Calculations on BiSrNa2F in P4/mmm with DFT (PBEsol) yield a formation energy from the elements of -1.52 eV atom⁻¹.

Calculations on InZr7 in Fm-3m with DFT (PBEsol) yield a formation energy from the elements of -0.08 eV atom⁻¹.

With DFT (PBEsol), we obtain for Ta2CoP in Amm2 a formation energy from the elements of -0.69 eV atom⁻¹.

Calculations on AgCuZrMg in F-43m with optB86b-vdW yield a formation energy from the elements of -0.15 eV atom⁻¹.

Calculations on HgRh2Ca2 in Immm with HSE06 hybrid DFT yield a formation energy from the elements of -0.49 eV atom⁻¹.

With SevenNet-0 (machine-learned potential), we obtain for Rh2Zr in P63/mmc a formation energy from the elements of -0.75 eV atom⁻¹.

Calculations on Ta2WTi3 in Amm2 with DFT (PBEsol) yield a formation energy from the elements of 0.03 eV atom⁻¹.

Calculations on Ni2RhTa in P4/mmm with RPA@r2SCAN yield a formation energy from the elements of -0.43 eV atom⁻¹.

Calculations on Hg3Cd3Se2S4 in Cm with r2SCAN meta-GGA yield a formation energy from the elements of -0.51 eV atom⁻¹.

With r2SCAN+SOC, we obtain for CaAgIn2 in Cmcm (remark: doubtful: it includes the strain energy of another functional's geometry) a formation energy from the elements of -0.44 eV atom⁻¹.

With r2SCAN meta-GGA, we obtain for Sn8Ru3Mn in P422 a formation energy from the elements of -0.09 eV atom⁻¹.

With PET-OMat-S (machine-learned potential), we obtain for SnAlY in P-6m2 a formation energy from the elements of -0.45 eV atom⁻¹.

With PET-OMAD-S (machine-learned potential), we obtain for W2Mo4RuAg in Pmmm a formation energy from the elements of 0.25 eV atom⁻¹.

Calculations on BaPt3Ga4 in P4/mmm with r2SCAN meta-GGA yield a formation energy from the elements of -0.76 eV atom⁻¹.

With HSE06 hybrid DFT, we obtain for B4NAs2Bi in I-4 a formation energy from the elements of 0.33 eV atom⁻¹.

With HSE06 hybrid DFT, we obtain for WVGe2Si2 in C2/m a formation energy from the elements of -0.21 eV atom⁻¹.

Calculations on Sn3WS3Se5 in P3m1 with r2SCAN-L (remark: doubtful: it includes the strain energy of another functional's geometry) yield a formation energy from the elements of -0.37 eV atom⁻¹.

With r2SCAN meta-GGA, we obtain for Ta2ZrMoSi2 in Fmm2 a formation energy from the elements of -0.56 eV atom⁻¹.

Calculations on Sc3O in R-3c with r2SCAN+rVV10 (remark: doubtful: it includes the strain energy of another functional's geometry) yield a formation energy from the elements of -1.63 eV atom⁻¹.

Calculations on Ag2ScSi2 in I4/mmm with SevenNet-l3i5 (machine-learned potential) yield a formation energy from the elements of -0.23 eV atom⁻¹.

With DFT-LDA, we obtain for GeO2 in Pa-3 a formation energy from the elements of -1.83 eV atom⁻¹. Measurements on GeO2 (phase not stated) find a formation enthalpy of -580 kJ/mol (298 K).

Calculations on FePb2 in P42/mnm with DFT (PBEsol) (remark: not the ground state) yield a formation energy from the elements of 0.41 eV atom⁻¹.

Calculations on LiCaP in P63/mmc with r2SCAN meta-GGA yield a formation energy from the elements of -1.18 eV atom⁻¹.

With DFT (PBEsol), we obtain for Mo3N in P6322 a formation energy from the elements of -0.30 eV atom⁻¹.

Calculations on Bi2STeF2 in P3m1 with PET-MAD-S 1.6+D3(BJ) (machine-learned potential) yield a formation energy from the elements of -1.31 eV atom⁻¹.

With DFT (PBEsol), we obtain for cadmium metatitanate (CdTiO3) in Cmc21 a formation energy from the elements of -2.23 eV atom⁻¹. In experiments on CdTiO3 (hexagonal, R-3), the formation enthalpy is -2.4597 eV/atom (298 K).

Calculations on Al2Ba in Fd-3m with PET-OMAD-S (machine-learned potential) yield a formation energy from the elements of -0.22 eV atom⁻¹.

With r2SCAN+rVV10, we obtain for Cd2Be3STe4 in R3m (remark: doubtful: it includes the strain energy of another functional's geometry) a formation energy from the elements of -0.48 eV atom⁻¹.

With SCAN, we obtain for Cu2Nb in Immm a formation energy from the elements of 0.12 eV atom⁻¹.

With HSE06 hybrid DFT, we obtain for HgFe2Y3 in P4/mmm (remark: not the ground state; doubtful) a formation energy from the elements of -0.19 eV atom⁻¹.

With HSE06 hybrid DFT, we obtain for LaCd3Al2 in P6/mmm a formation energy from the elements of -0.20 eV atom⁻¹.

Calculations on Al4InN2Sb3 in R3m with HSE06 hybrid DFT yield a formation energy from the elements of -0.02 eV atom⁻¹.